First-principles data

Crystal, Case, Functional, Remark, Result
"In-Ga-Zn oxide (amorphous, 2:3:1 metal atomic ratio)", "O atom (bonded to 1 In, 2 Ga and 1 Zn; 3.02 Å from the defect) at interstitial H (charge +1; as a hydroxyl; nearest metals Ga at 2.4 Å, Ga at 2.5 Å, Ga at 2.6 Å, In at 2.8 Å and Zn at 2.8 Å)", LAK on r²SCAN geometries, such values missed their lab check; a learned potential made the glass, C_Q(¹⁷O) 3.10 MHz
pristine Rh(111), "ordered monolayer of the sulfonic acid C4H10O3S (R-SO3H → RSO3* + ½ H2, R = butyl), 4.02 molecules/nm², 1 per cell", r²SCAN+rVV10 on rev-vdW-DF2 geometries, this kind of calculation missed its lab check; such changes were mostly too negative, work function shift ΔΦ on coating -2.65 eV
a-SiO2 carrying 1.4 free OH nm⁻², "ligand transfer O* + SOBr2 → O-SOBr* + Br*, which hands Br to a top Si atom (originally bonded to 4 O), lateral cell area of 1.45 nm²", transition-state theory on ωB97M-V//r²SCAN+rVV10, "not checked against measurements; a lower path may exist; one patch of a glass that a learned potential made; the barrier may be largely the molecule's release from another site; the site is in a strained three-membered ring; the surface is metastable, as it has a lower form", "log10 of the pseudo-first-order rate constant in s⁻¹ per free site, from the gas at 1 Torr and 150 °C -14.8; log10 of the pseudo-first-order rate constant in s⁻¹ per free site, from the gas at 1 Torr and 250 °C -12.0; log10 of the pseudo-first-order rate constant in s⁻¹ per free site, from the gas at 1 Torr and 350 °C -10.1; log10 of the first-order rate constant in s⁻¹ for reaction of the adsorbed reactant at 150 °C -11.8; log10 of the first-order rate constant in s⁻¹ for reaction of the adsorbed reactant at 250 °C -7.0; log10 of the first-order rate constant in s⁻¹ for reaction of the adsorbed reactant at 350 °C -3.8"
Ir(EtCp)(cod) adsorbed on Ir(211) precovered with 1.1 (EtCp) per nm², "1.82 nm² cell, cod: 1,5-cyclooctadiene", rev-vdW-DF2, "this method missed its lab check on clean surfaces; the layer rearranges into a higher form than its reference, and a lower one may exist; an adsorbate's ring lies on the surface, and has nearly left its metal; the search may have missed a lower arrangement of the layer", adsorption energy E_ads (negative = bound) -3.69 eV; adsorption energy penalty vs. the clean surface (positive = weaker binding) 0.66 eV